{"compound": "CN4Ta3Ti2", "space_group": "P-6m2, #187", "system": "at the lattice parameters of Ta3V2CN4", "method": "WC", "density of states within about 0.2 eV of the Fermi level [states/eV per atom]": 0.524, "largest spin moment on one atom [μB]": 0.000}
{"compound": "AlB2-type B2Sc", "system": "+0.8% (0001) biaxial strain", "method": "r2SCAN meta-GGA", "density of states within about 0.2 eV of the Fermi level [states/eV per atom]": 0.278, "mean Fermi velocity [10⁵ m/s]": 6.287, "energy relative to the unstrained cell [meV/atom]": 1.784, "mean in-plane stress, positive in tension [GPa]": 4.245}
{"compound": "HfNi2TiW2", "space_group": "Imm2, #44", "method": "r2SCAN meta-GGA", "density of states within about 0.2 eV of the Fermi level [states/eV per atom]": 1.157}
{"compound": "NbTa2Mo3", "space_group": "Amm2", "system": "on the lattice of NbW2Mo3", "method": "HISS", "density of states within about 0.2 eV of the Fermi level [states/eV per atom]": 0.570}
{"compound": "BaNPd", "space_group": "P42/mmc, #131", "method": "HSE06 hybrid DFT", "density of states within about 0.2 eV of the Fermi level [states/eV per atom]": 0.337}
{"compound": "BIn4Sb5", "space_group": "Imm2, #44", "system": "+0.5% (001) biaxial strain", "method": "r2SCAN meta-GGA", "density of states within about 0.2 eV of the Fermi level [states/eV per atom]": 0.034, "energy relative to the unstrained cell [meV/atom]": 0.365, "mean in-plane stress, positive in tension [GPa]": 0.369}
{"compound": "Mo2W5", "space_group": "R-3m, #166", "system": "at the lattice parameters of Ti2W5", "method": "HISS", "density of states within about 0.2 eV of the Fermi level [states/eV per atom]": 0.301}
{"compound": "MoN4Ta3", "space_group": "P-6m2, #187", "method": "DFT (PBEsol)", "density of states within about 0.2 eV of the Fermi level [states/eV per atom]": 0.365, "shear modulus (Hill average) [GPa]": 223.7, "Young's modulus (Hill average) [GPa]": 556.9, "elastic constant C11 [GPa]": 660.1, "elastic constant C12 [GPa]": 199.8, "elastic constant C13 [GPa]": 189.2}
{"compound": "BaF6Ir", "space_group": "R-3m, #166", "method": "SCAN", "density of states within about 0.2 eV of the Fermi level [states/eV per atom]": 0.651, "spin polarisation near the Fermi level [%]": -100, "largest spin moment on one atom [μB]": 0.717}
{"compound": "Ga2N4ScY", "space_group": "P4/mmm, #123", "system": "at the lattice parameters of YScIn2N4", "method": "r2SCAN meta-GGA", "density of states within about 0.2 eV of the Fermi level [states/eV per atom]": 0.111}
{"compound": "Y2ZnZr", "space_group": "P4mm, #99", "system": "at the lattice parameters of Sc2ZrZn", "method": "r2SCAN meta-GGA", "density of states within about 0.2 eV of the Fermi level [states/eV per atom]": 1.079, "mean Fermi velocity [10⁵ m/s]": 2.650, "Drude plasma energy (mean over directions) [eV]": 3.665, "Drude plasma energy (in the basal plane) [eV]": 3.909, "Drude plasma energy (along c) [eV]": 3.119, "resistivity times mean free path, ρλ (mean over directions) [10⁻¹⁶ Ω m²]": 11.70}
{"compound": "CGe3Pb4", "space_group": "P-4m2, #115", "method": "rev-vdW-DF2", "density of states within about 0.2 eV of the Fermi level [states/eV per atom]": 0.264}